CuAu-I-type MnPd, at a temperature of 600 K / r²SCAN (remark: metallic, and in good metals electrons carry most of the heat; by PBEsol, their part is 61 W/(m K) at 300 K; the lattice part leaves out scattering by electrons, so may be too high) / a-axis lattice thermal conductivity 6.1 W/m·K / κ$_{ph}$ ∥ b 6.1 W/m·K / c-axis phonon thermal conductivity k$_{ph}$ 5.3 W/m·K
Sc$_3$C$_4$ (No. 128), at a temperature of 300 K / r²SCAN (remark: metallic, and in good metals electrons carry most of the heat; the lattice part leaves out scattering by electrons, so may be too high) / a-axis lattice thermal conductivity 8.8 W/m·K / κ$_{ph}$ ∥ b 8.8 W/m·K / c-axis phonon thermal conductivity k$_{ph}$ 5.5 W/m·K
Ca$_7$CuPt$_2$O$_{12}$ (No. 5), at a temperature of 300 K / r²SCAN / phonon thermal conductivity 2.9 W/m·K / κ$_L$ (isotopically pure) 2.9 W/m·K / lattice thermal conductivity of a polycrystal with 100 nm grains 2.4 W/m·K / lattice thermal diffusivity 1.1 mm²/s / C$_V$ per unit volume 2.67 MJ/(m³ K) / specific-heat-weighted anharmonic phonon linewidth in percent of frequency 2.6
BiI2Br (C2/m), at 300 K / r²SCAN+rVV10 / phonon thermal conductivity 0.49 W/m·K / κ$_L$ (isotopically pure) 0.49 W/m·K / lattice thermal conductivity of a polycrystal with 100 nm grains 0.42 W/m·K / lattice thermal diffusivity 0.49 mm²/s / C$_V$ per unit volume 1.00 MJ/(m³ K) / specific-heat-weighted anharmonic phonon linewidth in percent of frequency 4.6